Simulation summary

At the HSE06+D3(BJ) level, a neutral F_i center in PdF5 in C2/c (supercell size: 36 atoms) shows a N(E) within ~0.4 eV of EF of 0.358 states/eV per atom.